Computed values

Crystal & Symmetry & System & Functional & Remark & Result \\
\hline
InAlBSb3 & Cm & - & DFT (r2SCAN) & doubtful: the gap is so narrow that the bands may be crossed or inverted & theoretical smallest direct gap 0.228 eV \\
MgLaPdAg & R3m, no. 160 & - & PET-OMAD-S (machine-learned potential) & - & volume per atom 22 Å³/atom \\
Ti3Zn2O & - & film with its surfaces parallel to the (001) planes, approximately 8 Å thick, indexed in the unit cell of the ordered structure & DFT (r2SCAN) & - & work function 3.7 eV \\
Fe8Si & I4/mmm, no. 139 & (100) facet, 10.9 Å thick layer & rMS-RPBEl & doubtful & work function 3.8 eV \\
AgCu9 & P4/m, no. 83 & (101) facet, 12.2 Å thick layer & DFT (r2SCAN) & - & E_surf 1.7 J m-2 \\
pyrite-type CdO2 & - & - & DFT (PBEsol) & - & compression modulus 123 GPa \\
Ga2B2P3Sb & P1, no. 1 & tellurium replacing phosphorus (site 2 of 6), site fraction 1/12 & MACE-MPA-0 (machine-learned potential) & - & substitutional energy 0.9 eV \\
Ra2CaSeO6 & Fm-3m, no. 225 & neutral oxygen vacancy, relative to the pure elements, supercell of 40 atoms & hybrid DFT (HSE06) & doubtful: it includes the strain energy of another functional's geometry & defect formation energy 3.0 eV \\